1. Sr4YSc7O16 [Pm], under 8 GPa pressure: r²SCAN maximum first-shell Sc–neighbour separation r_max 2.166 Å, (V − V0)/V0 -4.707 %
2. RbKMgCl4 [I4mm]: DD-r2SCANH theoretical band gap 8.51 eV
3. Ti3NbCN3 [P4/mmm]: optB88-vdW (remark: doubtful: it includes the strain energy of another functional's geometry) formation energy from the elements -1.58 eV atom⁻¹
4. Zr2MoAu [Fm-3m]: LDA (remark: without LO-TO splitting) highest-frequency Γ mode without LO–TO splitting 193 cm-1
5. MnBi2 [Pnnm], constrained to the MnSb2 lattice: r²SCAN density of electronic states g(E) within roughly 0.2 eV on either side of the Fermi level 0.644 states/eV per atom, electron spin polarization in an energy window around EF -59.00 %, largest local spin magnetic moment μ_spin 2.413 Bohr magnetons
6. Al3As2Sb [I-4m2]: PBEsol theoretical Eg (direct) 1.118 eV
7. CaLiSn [I4/mmm], constrained to the CaLiBi lattice: WC (remark: doubtful) density of electronic states g(E) within roughly 0.2 eV on either side of the Fermi level 0.778 states/eV per atom
8. Hg2MnZnS2Se2 [P1], +3% biaxial strain in the (001) plane: r²SCAN magnetization M 0.00 μB/atom
9. ZrPtSSe3 [Pm], constrained to the TiPtSSe3 lattice: r2SCAN+D3(BJ) (remark: without LO-TO splitting) highest-frequency Γ mode without LO–TO splitting 402 cm-1
10. HfVInN [P-3m1]: PBEsol+DMFT theoretical band gap 0.00 eV
11. RbMgAgTe2 [I-4m2]: mBEEF electron effective mass m* 0.21 m₀
12. Sn3S3Se2Te [P3m1], constrained to the Zr3S3Se2Te lattice: r²SCAN density of electronic states g(E) within roughly 0.2 eV on either side of the Fermi level 0.150 states/eV per atom
13. Cd2Sc3InO8 [R-3m], ε_biax = -3.6% in the (0001) plane: PBEsol lowest q = 0 optical phonon frequency ν_opt (minus sign if imaginary) 78.81 cm-1, average electronic part of the relative permittivity 4.668, long-wavelength refractive index n∞ averaged over polarisation directions 2.160, signed birefringence (nε − nω) 0.086
14. MgCdSeS [Pmm2], -1.5% biaxial strain in the (001) plane: PET-OMAD-S (machine-learned potential) energy difference ΔE with respect to the unstrained lattice 3.849 meV per atom, average of the two in-plane principal stresses (tension taken as positive) -2.105 GPa
15. Rh2CuAl [I4/mmm], on the lattice of Pt2CuAl: OFR2 density of electronic states g(E) within roughly 0.2 eV on either side of the Fermi level 1.050 states/eV per atom, mean magnitude of the group velocity on the Fermi surface 3.444 10⁵ m/s
16. MgZrIrGa [F-43m]: PBEsol stiffness matrix element C44 99.75 GPa, Poisson's ratio (Voigt–Reuss–Hill average) 0.344